First-principles data

We ran B3LYP-D4/C-PCM on the intermediate in the aqueous cleavage of the Si-N bond of Si(OPO(OH)2)(OH)2-NHSiH3 (a cluster model of nitride in phosphoric acid) by HF (3 further explicit waters, etchant at 1 mol/L, associative path; at this point: adduct) and found that its Si-N distance (bond to the leaving group) is 1.947 Å, its Si-F distance (new bond) is 1.722 Å and its angle between the new bond and the bond to the leaving group is 178 degrees.

We ran B3LYP-D4/C-PCM on the second intermediate in the aqueous cleavage of the Si-N bond of SiF3-NH2 (a cluster model of silicon nitride) by H3PO4 (3 further explicit waters, etchant at 1 mol/L, associative path; at this point: adduct) and found that its Si-N distance (bond to the leaving group) is 1.912 Å, its Si-O distance (new bond) is 1.665 Å and its angle between the new bond and the bond to the leaving group is 87 degrees.

When the transition state of the gas-phase reaction Si(CH3)3(N(CH3)2) + Si(NH2)(OSiH3)3 → Si(CH3)3(NH2) + Si(OSiH3)3(N(CH3)2) (singlet path; second reactant: a molecular model of an amino group on oxide; surface modeled: silicon oxynitride) is calculated with ωB97X-D3(BJ), the Si-N distance (shorter breaking bond) is 1.89 Å, the Si-N Mayer bond order (shorter breaking bond) is 0.93, the Si-N distance (longer breaking bond) is 2.02 Å, the Si-N Mayer bond order (longer breaking bond) is 0.63, the Si-N distance (shorter forming bond) is 1.86 Å and the Si-N Mayer bond order (shorter forming bond) is 0.78.

When the fourth transition state in the aqueous cleavage of the Si-N bond of SiCl(OH)2-NHSiH3 (a cluster model of nitride with leftover Cl) by water (3 further explicit waters, in pure water, associative path; at this point: Si-N breaks) is calculated with B3LYP-D4/C-PCM, the Si-N distance (bond to the leaving group) is 2.518 Å and the magnitude of the imaginary frequency is 138 cm-1.

When the gas-phase reaction Si(CH3)3(NHSi(CH3)3) + cyclo[NHSiH2NHSiH2] → Si(CH3)3(NHSiH2NHSiH2NHSi(CH3)3) (second reactant: a molecular model of a silazane ring of two Si; surface modeled: silicon nitride) is calculated with ωB97X-D3(BJ) (remark: a structure keeps a stray imaginary mode), the Si-N distance (reacting bond in the second reactant) is 1.73 Å, the Si-N Mayer bond order (reacting bond in the second reactant) is 1.05 and the Hirshfeld charge on the Si at the reaction site in the second reactant is 0.42 e.

We ran B3LYP-D4/C-PCM on the second intermediate in the aqueous cleavage of the Si-N bond of Si(OH)3-NH2 (a cluster model of silicon nitride) by water (6 further explicit waters, in pure water, associative path; at this point: adduct) and found that its Si-N distance (bond to the leaving group) is 1.942 Å.

We ran B3LYP-D4/C-PCM on TS3 for Si–N cleavage in Si(NHSiH3)2F-NHSiH3 (Si3N4 cluster model) by OH⁻ in water (3 further explicit waters, etchant at 1 mol/L, associative path; at this point: Si-N breaks and H transfer) and found that its Si-N distance (bond to the leaving group) is 2.181 Å and its magnitude of the imaginary frequency is 741 cm-1.

We ran B3LYP-D4/C-PCM on the first intermediate in the aqueous cleavage of the Si-N bond of Si(OH)3-N(SiH3)2 (a cluster model of silicon nitride) by HF with acetic acid (3 further explicit waters, etchant at 1 mol/L, its parts already together, associative path; at this point: adduct) and found that its Si-N distance (bond to the leaving group) is 1.754 Å, its Si-F distance (new bond) is 1.756 Å and its angle between the new bond and the bond to the leaving group is 90 degrees.

When the fifth transition state in the aqueous cleavage of the Si-N bond of Si(NHSiH3)(NH2)2-NH2 (a cluster model of silicon nitride) by H3PO4 (3 further explicit waters, etchant at 1 mol/L, associative path; at this point: Si-N breaks) is calculated with B3LYP-D4/C-PCM, the Si-N distance (bond to the leaving group) is 3.001 Å and the magnitude of the imaginary frequency is 103 cm-1.

When the third saddle point along the reaction path for Si–N bond rupture by H3PO4 in water-solvated Si(CH3)2(NH2)-NHSiH3 (cluster model for SiCN) (3 further explicit waters, etchant at 1 mol/L, associative path; at this point: Si-N breaks) is calculated with B3LYP-D4/C-PCM, the Si-N distance (bond to the leaving group) is 2.922 Å and the magnitude of the imaginary frequency is 46 cm-1.

When the second reaction intermediate of Si–N bond cleavage by H2O, assisted by H3PO4, in the Si(NHSiH3)3-NH2 cluster model of silicon nitride in water (3 further explicit waters, etchant at 1 mol/L, associative path; at this point: adduct) is calculated with B3LYP-D4/C-PCM, the Si-N distance (bond to the leaving group) is 2.039 Å, the Si-O distance (new bond) is 1.754 Å and the angle between the new bond and the bond to the leaving group is 178 degrees.

When the first intermediate in the aqueous cleavage of the Si-N bond of Si(NH2)F2-NHSiH3 (a cluster model of silicon nitride) by HF with H3O⁺ (3 further explicit waters, etchant at 1 mol/L, its parts already together, associative path; at this point: adduct) is calculated with B3LYP-D4/C-PCM, the Si-N distance (bond to the leaving group) is 1.704 Å, the Si-O distance (new bond) is 1.723 Å and the angle between the new bond and the bond to the leaving group is 124 degrees.

We ran B3LYP-D4/C-PCM on the second transition state in the aqueous cleavage of the Si-N bond of SiCl(OH)2-NHSiH3 (a cluster model of nitride with leftover Cl) by F⁻ (3 further explicit waters, etchant at 1 mol/L, associative path; at this point: Si-N breaks and 2 H transfers) and found that its Si-N distance (bond to the leaving group) is 1.949 Å and its magnitude of the imaginary frequency is 726 cm-1.

We ran B3LYP-D4/C-PCM on the second intermediate in the aqueous cleavage of the Si-N bond of Si(NH2)3-N(SiH3)2 (a cluster model of silicon nitride) by HF with HCl (3 further explicit waters, etchant at 1 mol/L, its parts already together, associative path; at this point: adduct) and found that its Si-N distance (bond to the leaving group) is 1.756 Å, its Si-O distance (new bond) is 1.647 Å and its angle between the new bond and the bond to the leaving group is 114 degrees.

When TS2 for Si–N bond cleavage in SiH(OH)2–NHSiH3 (silicon nitride cluster model) by HF2⁻ in water (3 further explicit waters, etchant at 1 mol/L, associative path; at this point: 2 H transfers) is calculated with B3LYP-D4/C-PCM, the Si-N distance (bond to the leaving group) is 1.828 Å and the magnitude of the imaginary frequency is 852 cm-1.

We ran ωB97X-D3(BJ) on the transition state of the gas-phase reaction Si(CH3)3(N(CH3)2) + Si(NH2)4 → Si(CH3)3(NH2) + Si(NH2)3(N(CH3)2) (singlet path, step 2 of 2; second reactant: a molecular model of an amino group; surface modeled: silicon nitride) and found that its Si-N distance (longer bond that the reaction forms) is 1.97 Å and its Si-N Mayer bond order (longer bond that the reaction forms) is 0.73.

When the second transition state in the aqueous cleavage of the Si-N bond of Si(OH)2-NH in the ring Si(OH)2NH(SiH2NH)2 (a cluster model of silicon nitride) by water (helped by H3PO4) (3 further explicit waters, etchant at 1 mol/L, associative path; at this point: H transfer) is calculated with B3LYP-D4/C-PCM, the Si-N distance (bond to the leaving group) is 1.736 Å and the magnitude of the imaginary frequency is 572 cm-1.

We ran B3LYP-D4/C-PCM on the third transition state in the aqueous cleavage of the Si-N bond of SiF3-N(SiH3)2 (a cluster model of silicon nitride) by water (helped by H2PO4⁻) (3 further explicit waters, etchant at 1 mol/L, associative path; at this point: Si-O breaks and H transfer) and found that its Si-N distance (bond to the leaving group) is 1.793 Å and its magnitude of the imaginary frequency is 74 cm-1.

We ran B3LYP-D4/C-PCM on the fourth intermediate in the aqueous cleavage of the Si-N bond of Si(NH2)3-N(SiH3)2 (a cluster model of silicon nitride) by water (helped by HF) (3 further explicit waters, etchant at 1 mol/L, associative path; at this point: adduct) and found that its Si-N distance (bond to the leaving group) is 1.831 Å.

When the fourth transition state in the aqueous cleavage of the Si-N bond of Si(NH2)3-NHSi(OH)3 (a cluster model of silicon nitride) by OH⁻ (3 further explicit waters, etchant at 1 mol/L, associative path; at this point: H transfer) is calculated with B3LYP-D4/C-PCM, the Si-N distance (bond to the leaving group) is 1.990 Å and the magnitude of the imaginary frequency is 787 cm-1.

We ran ωB97X-D3(BJ) on the transition state of the gas-phase reaction Si(CH3)2(N(CH3)2)2 + C6H5OH → Si(CH3)2(OC6H5)(N(CH3)2) + HN(CH3)2 (singlet path; second reactant: a molecular model of a phenolic hydroxyl; surface modeled: an oxidised carbon mask, or a resist) and found that its Si-N distance (breaking bond) is 1.91 Å, its Si-N Mayer bond order (breaking bond) is 0.72, its H-O distance (breaking bond) is 1.60 Å, its H-O Mayer bond order (breaking bond) is 0.16, its Si-O distance (forming bond) is 2.42 Å and its Si-O Mayer bond order (forming bond) is 0.25.

When the first transition state in the aqueous cleavage of the Si-N bond of Si(OH)3-NH2 (a cluster model of silicon nitride) by acid hydrolysis with H3O⁺ (no further explicit waters, etchant at 1 mol/L, associative path; at this point: Si-O forms) is calculated with B3LYP-D4/C-PCM, the Si-N distance (bond to the leaving group) is 1.840 Å, the magnitude of the imaginary frequency is 131 cm-1, the Si-O distance (forming bond) is 2.631 Å and the angle between the forming bond and the bond to the leaving group is 174 degrees.

When the second intermediate in the aqueous cleavage of the Si-N bond of Si(NHSiH3)2(OH)-NHSiH3 (a cluster model of silicon nitride) by HF with H3O⁺ (3 further explicit waters, etchant at 1 mol/L, its parts already together, associative path; at this point: adduct) is calculated with B3LYP-D4/C-PCM, the Si-N distance (bond to the leaving group) is 1.958 Å, the Si-F distance (new bond) is 1.715 Å and the angle between the new bond and the bond to the leaving group is 177 degrees.

We ran B3LYP-D4/C-PCM on the fourth transition state in the aqueous cleavage of the Si-N bond of Si(NHSiH3)2(NH2)-NHSiH3 (a cluster model of silicon nitride) by acid hydrolysis with H3O⁺ (3 further explicit waters, etchant at 1 mol/L, associative path; at this point: Si-N breaks) and found that its Si-N distance (bond to the leaving group) is 2.600 Å and its magnitude of the imaginary frequency is 111 cm-1.

When the third transition state in the aqueous cleavage of the Si-N bond of Si(NH2)3-NH2 (a cluster model of silicon nitride) by OH⁻ with N(CH3)4⁺ (3 further explicit waters, etchant at 1 mol/L, its parts already together, associative path; at this point: Si-N breaks) is calculated with B3LYP-D4/C-PCM, the Si-N distance (bond to the leaving group) is 2.383 Å and the magnitude of the imaginary frequency is 118 cm-1.

We ran B3LYP-D4/C-PCM on the fourth transition state in the aqueous cleavage of the Si-N bond of Si(NH2)2F-NHSiH3 (a cluster model of silicon nitride) by HF2⁻ (6 further explicit waters, etchant at 1 mol/L, associative path; at this point: Si-N breaks) and found that its Si-N distance (bond to the leaving group) is 2.889 Å and its magnitude of the imaginary frequency is 47 cm-1.

We ran B3LYP-D4/C-PCM on the third transition state in the aqueous cleavage of the Si-N bond of Si(NH2)F2-NHSiH3 (a cluster model of silicon nitride) by water (3 further explicit waters, in pure water, associative path; at this point: 2 H transfers) and found that its Si-N distance (bond to the leaving group) is 1.729 Å and its magnitude of the imaginary frequency is 723 cm-1.

We ran B3LYP-D4/C-PCM on the first transition state in the aqueous cleavage of the Si-N bond of Si(NH2)2(OH)-NHSiH3 (a cluster model of silicon nitride) by water (helped by acetic acid) (3 further explicit waters, etchant at 1 mol/L, associative path; at this point: Si-O forms) and found that its Si-N distance (bond to the leaving group) is 1.711 Å, its magnitude of the imaginary frequency is 116 cm-1, its Si-O distance (forming bond) is 2.347 Å and its angle between the forming bond and the bond to the leaving group is 82 degrees.

We ran B3LYP-D4/C-PCM on the seventh intermediate in the aqueous cleavage of the Si-N bond of Si(NH2)3-NHSi(CH3)3 (a cluster model of SiCN) by H3PO4 (3 further explicit waters, etchant at 1 mol/L, associative path; at this point: adduct) and found that its Si-N distance (bond to the leaving group) is 1.955 Å.

When TS3 for Si–N cleavage in Si(OH)2F-NHSiH3 (Si3N4 cluster model) by OH⁻ in water (3 further explicit waters, etchant at 1 mol/L, associative path; at this point: H transfer) is calculated with B3LYP-D4/C-PCM, the Si-N distance (bond to the leaving group) is 2.054 Å and the magnitude of the imaginary frequency is 718 cm-1.

When the first transition state in the aqueous cleavage of the Si-N bond of SiH(NH2)2-NHSiH3 (a cluster model of hydrogen-rich nitride or polysilazane) by OH⁻ (3 further explicit waters, etchant at 1 mol/L, associative path; at this point: Si-O forms) is calculated with B3LYP-D4/C-PCM, the Si-N distance (bond to the leaving group) is 1.734 Å, the magnitude of the imaginary frequency is 113 cm-1, the Si-O distance (forming bond) is 2.528 Å and the angle between the forming bond and the bond to the leaving group is 81 degrees.

When the first intermediate in the aqueous cleavage of the Si-N bond of Si(NH2)2(OH)-NHSiH3 (a cluster model of silicon nitride) by HF with acetic acid (3 further explicit waters, etchant at 1 mol/L, its parts already together, associative path; at this point: adduct) is calculated with B3LYP-D4/C-PCM, the Si-N distance (bond to the leaving group) is 1.728 Å, the Si-F distance (new bond) is 1.720 Å and the angle between the new bond and the bond to the leaving group is 91 degrees.